First-principles data

Q: What does r²SCAN+rVV10 shifted to the HSE06 gap give for rhombohedral Na2PbCl6 (R-3)?
A: The optical absorption edge at 1 μm⁻¹ (direct transitions only) is 2.91 eV, the calculated blueshift of the absorption onset from the bandgap is 0.01 eV, the optical absorption edge at 10 μm⁻¹ (direct transitions only) is 3.24 eV, the linear absorption coefficient (direct transitions, 589 nm) is 0.00 per μm and the η_max of an ideal 0.5 μm thick solar cell (direct transitions only) is 5.5 %.

Q: What does r²SCAN shifted to the HSE06 gap give for monoclinic Cs3LiF4 (C2/m)?
A: The optical absorption edge at 1 μm⁻¹ (direct transitions only) is 8.01 eV, the calculated blueshift of the absorption onset from the bandgap is 0.23 eV, the optical absorption edge at 10 μm⁻¹ (direct transitions only) is 8.65 eV, the linear absorption coefficient (direct transitions, 589 nm) is 0.00 per μm and the η_max of an ideal 0.5 μm thick solar cell (direct transitions only) is 0.0 %.

Q: What does r²SCAN+U+rVV10 shifted to the HSE06 gap give for RbAgMnCl4 (P21/m)?
A: The optical absorption edge at 1 μm⁻¹ (direct transitions only) is 4.80 eV, the calculated blueshift of the absorption onset from the bandgap is 0.39 eV, the optical absorption edge at 10 μm⁻¹ (direct transitions only) is 5.74 eV, the linear absorption coefficient (direct transitions, 589 nm) is 0.00 per μm and the η_max of an ideal 0.5 μm thick solar cell (direct transitions only) is 0.0 %.

Task: estimate the r²SCAN+U shifted to the HSE06 gap result for rhombohedral Sr3YFeO6 (R-3c).
Answer: optical absorption edge at 1 μm⁻¹ (direct transitions only) 3.67 eV, calculated blueshift of the absorption onset from the bandgap 0.25 eV, optical absorption edge at 10 μm⁻¹ (direct transitions only) 4.11 eV, linear absorption coefficient (direct transitions, 589 nm) 0.00 per μm and η_max of an ideal 0.5 μm thick solar cell (direct transitions only) 0.8 %

Task: estimate the r²SCAN+rVV10 shifted to the HSE06 gap result for triclinic Pd(O2)Cl2 (P-1).
Answer: optical absorption edge at 1 μm⁻¹ (direct transitions only) 3.16 eV, calculated blueshift of the absorption onset from the bandgap 0.47 eV, optical absorption edge at 10 μm⁻¹ (direct transitions only) 3.88 eV, linear absorption coefficient (direct transitions, 589 nm) 0.00 per μm and η_max of an ideal 0.5 μm thick solar cell (direct transitions only) 2.5 %

Q: What does r²SCAN shifted to the HSE06 gap give for trigonal Rb2GdYO4 (P-3m1)?
A: The optical absorption edge at 1 μm⁻¹ (direct transitions only) is 5.39 eV, the calculated blueshift of the absorption onset from the bandgap is 0.18 eV, the optical absorption edge at 10 μm⁻¹ (direct transitions only) is 5.70 eV, the linear absorption coefficient (direct transitions, 589 nm) is 0.00 per μm and the η_max of an ideal 0.5 μm thick solar cell (direct transitions only) is 0.0 %.

Q: What does r²SCAN shifted to the HSE06 gap give for orthorhombic KBa2NpO5 (Immm)?
A: The optical absorption edge at 1 μm⁻¹ (direct transitions only) is 3.57 eV, the calculated blueshift of the absorption onset from the bandgap is 0.58 eV, the optical absorption edge at 10 μm⁻¹ (direct transitions only) is 5.36 eV, the linear absorption coefficient (direct transitions, 589 nm) is 0.00 per μm and the η_max of an ideal 0.5 μm thick solar cell (direct transitions only) is 1.1 %.

Task: estimate the r²SCAN+rVV10 shifted to the HSE06 gap result for C6H8CuN10O2 (P21/c).
Answer: optical absorption edge at 1 μm⁻¹ (direct transitions only) 4.17 eV, calculated blueshift of the absorption onset from the bandgap 0.13 eV, optical absorption edge at 10 μm⁻¹ (direct transitions only) 4.29 eV, linear absorption coefficient (direct transitions, 589 nm) 0.00 per μm and η_max of an ideal 0.5 μm thick solar cell (direct transitions only) 0.0 %

Q: What does r²SCAN shifted to the HSE06 gap give for tetragonal Ba2ScHO3 (I4mm)?
A: The optical absorption edge at 1 μm⁻¹ (direct transitions only) is 5.36 eV, the calculated blueshift of the absorption onset from the bandgap is 0.35 eV, the optical absorption edge at 10 μm⁻¹ (direct transitions only) is 5.45 eV, the linear absorption coefficient (direct transitions, 589 nm) is 0.00 per μm and the η_max of an ideal 0.5 μm thick solar cell (direct transitions only) is 0.0 %.

Q: What does r²SCAN shifted to the HSE06 gap give for tetragonal NaCdInF6 (P42nm)?
A: The optical absorption edge at 1 μm⁻¹ (direct transitions only) is 6.82 eV, the calculated blueshift of the absorption onset from the bandgap is 0.72 eV, the optical absorption edge at 10 μm⁻¹ (direct transitions only) is 7.32 eV, the linear absorption coefficient (direct transitions, 589 nm) is 0.00 per μm and the η_max of an ideal 0.5 μm thick solar cell (direct transitions only) is 0.0 %.

Task: estimate the r²SCAN+U shifted to the HSE06 gap result for monoclinic La2FeGaO6 (P21/c).
Answer: optical absorption edge at 1 μm⁻¹ (direct transitions only) 3.91 eV, calculated blueshift of the absorption onset from the bandgap 0.47 eV, optical absorption edge at 10 μm⁻¹ (direct transitions only) 4.51 eV, linear absorption coefficient (direct transitions, 589 nm) 0.00 per μm and η_max of an ideal 0.5 μm thick solar cell (direct transitions only) 0.2 %

Q: What does r²SCAN+rVV10 shifted to the HSE06 gap give for Rb2Li2ThS4 (C2/m)?
A: The optical absorption edge at 1 μm⁻¹ (direct transitions only) is 3.82 eV, the calculated blueshift of the absorption onset from the bandgap is 0.39 eV, the optical absorption edge at 10 μm⁻¹ (direct transitions only) is 4.20 eV, the linear absorption coefficient (direct transitions, 589 nm) is 0.00 per μm and the η_max of an ideal 0.5 μm thick solar cell (direct transitions only) is 0.4 %.